First-principles data

TlPbI3 (space group Cmcm), +4.5% shear strain between [001] and [100] by r2SCAN (remark: doubtful) => direction-averaged hole mass m$_h$ (harmonic mean) 0.765 m₀
tetragonal SbFeO$_3$ (space group P4mm, No. 99) by rev-vdW-DF2 (remark: doubtful) => direction-averaged hole mass m$_h$ (harmonic mean) 2.574 m₀
trigonal ordered Ga$_{0.625}$Al$_{0.375}$Se (space group P3m1, No. 156) by PBEsol+D3(BJ) => direction-averaged hole mass m$_h$ (harmonic mean) 0.335 m₀
orthorhombic ordered PbS$_{0.5}$Se$_{0.5}$ (space group Amm2, No. 38) by optB88-vdW => direction-averaged hole mass m$_h$ (harmonic mean) 0.284 m₀
orthorhombic MgSiAs$_2$ (space group Pna2$_1$, No. 33) by PBEsol+D3(BJ) => direction-averaged hole mass m$_h$ (harmonic mean) 0.248 m₀
monoclinic ordered Mg$_{0.5}$Zn$_{0.5}$O (space group Cm, No. 8) by LDA => direction-averaged hole mass m$_h$ (harmonic mean) 0.811 m₀
tetragonal CaZrO$_2$I$_2$ (space group P4mm, No. 99), P = 0.5 GPa by PBE+D3(BJ) (remark: doubtful) => direction-averaged hole mass m$_h$ (harmonic mean) 0.693 m₀
monoclinic CuSbCl$_4$ (space group C2/m, No. 12) by LDA (remark: doubtful) => direction-averaged hole mass m$_h$ (harmonic mean) 2.050 m₀
rhombohedral MgHgBe$_3$S$_5$ (space group R3m, No. 160) by PBEsol => direction-averaged hole mass m$_h$ (harmonic mean) 0.749 m₀
orthorhombic MgGeSb$_2$ (space group Pna2$_1$, No. 33) by r2SCAN => direction-averaged hole mass m$_h$ (harmonic mean) 0.164 m₀
tetragonal Pb$_2$HfSnO$_6$ (space group P4mm, No. 99) by r2SCAN => direction-averaged hole mass m$_h$ (harmonic mean) 0.688 m₀
BAlN2 (space group P-6m2) by rSCAN => direction-averaged hole mass m$_h$ (harmonic mean) 1.057 m₀
monoclinic GeSi$_2$N$_4$ (space group P2$_1$/m, No. 11), +1.5% shear deformation between [010] and [100] by PBE+D3(BJ) => direction-averaged hole mass m$_h$ (harmonic mean) 1.101 m₀
SnGe4Si7 (space group Cm) by LDA (remark: doubtful: the gap is so narrow that the bands may be inverted) => direction-averaged hole mass m$_h$ (harmonic mean) 0.153 m₀
monoclinic In$_3$GaTeSe$_3$ (space group Pm, No. 6), biaxially strained by -2.25% in the (001) plane by PBEsol+D3 => direction-averaged hole mass m$_h$ (harmonic mean) 0.223 m₀
monoclinic NaOH by PBE (remark: doubtful) => direction-averaged hole mass m$_h$ (harmonic mean) 1.354 m₀
rhombohedral Li$_6$SbBi (space group R$\bar{3}$m, No. 166), biaxially strained by +1% in the (0001) plane by PBEsol => direction-averaged hole mass m$_h$ (harmonic mean) 0.219 m₀, total energy per atom referenced to zero strain 0.740 meV atom⁻¹, average in-plane normal stress (+ tensile, − compressive) 0.910 GPa
InB5N6 (space group Cm) by r2SCAN (remark: doubtful) => direction-averaged hole mass m$_h$ (harmonic mean) 1.007 m₀
tetragonal YTaO$_4$ (space group P$\bar{4}$m2, No. 115) by LDA => direction-averaged hole mass m$_h$ (harmonic mean) 1.292 m₀
trigonal AlLuO$_3$ (space group P$\bar{3}$m1, No. 164) by mBJ => direction-averaged hole mass m$_h$ (harmonic mean) 1.661 m₀
Al2ZrO5 (space group Cmcm), +2.25% shear strain between [100] and [001] by r2SCAN => direction-averaged hole mass m$_h$ (harmonic mean) 1.176 m₀, total energy per atom referenced to zero strain 1.944 meV atom⁻¹, shearing stress 2.455 GPa
cubic Mg$_3$AsH$_3$ (space group Pm$\bar{3}$m, No. 221) by WC => direction-averaged hole mass m$_h$ (harmonic mean) 0.655 m₀
Si2CGe (space group I-42d), +2% biaxial strain in the (001) plane, other dimensions held by PBEsol (remark: doubtful: the gap is so narrow that the bands may be inverted) => direction-averaged hole mass m$_h$ (harmonic mean) 0.481 m₀
NaLaSn2O6 (space group Fm-3m), at 2.5 GPa by mBJ (remark: doubtful) => direction-averaged hole mass m$_h$ (harmonic mean) 1.427 m₀
tetragonal BaSr$_2$Zr$_3$O$_9$ (space group P4/mmm, No. 123) by AM05 => direction-averaged hole mass m$_h$ (harmonic mean) 1.280 m₀
In5Ga3O12 (space group P1), +2% biaxial strain in the (001) plane, other dimensions held by PBE (remark: doubtful) => direction-averaged hole mass m$_h$ (harmonic mean) 3.140 m₀, total energy per atom referenced to zero strain 9.350 meV atom⁻¹
tetragonal HfGeO$_4$ (space group P$\bar{4}$2$_1$m, No. 113), under biaxial strain of +2.4% in the (001) plane, other dimensions fixed by PBEsol => direction-averaged hole mass m$_h$ (harmonic mean) 1.963 m₀, total energy per atom referenced to zero strain 16.04 meV atom⁻¹, average in-plane normal stress (+ tensile, − compressive) 9.668 GPa
tetragonal AlNbO$_4$ (space group P$\bar{4}$m2, No. 115) by vdW-DF2 (remark: doubtful) => direction-averaged hole mass m$_h$ (harmonic mean) 1.135 m₀
rhombohedral ordered Sc$_{0.6}$In$_{0.4}$N (space group R$\bar{3}$m, No. 166), [0001] axis strained uniaxially by -2% by vdW-DF-C09 => direction-averaged hole mass m$_h$ (harmonic mean) 0.405 m₀
Ba2ZrSnO6 (space group P4/mmm), +2.4% biaxial strain in the (110) plane by LAK (remark: doubtful) => direction-averaged hole mass m$_h$ (harmonic mean) 1.338 m₀
trigonal GaAlAsSb (space group P3m1, No. 156) by PBE+D4 (remark: doubtful: the gap is so narrow that the bands may be inverted) => direction-averaged hole mass m$_h$ (harmonic mean) 0.135 m₀
monoclinic ordered Ge$_{1.5}$Si$_{1.5}$N$_4$ (space group C2, No. 5), under biaxial strain of +2% in the (010) plane, other dimensions fixed by LDA (remark: doubtful) => direction-averaged hole mass m$_h$ (harmonic mean) 1.456 m₀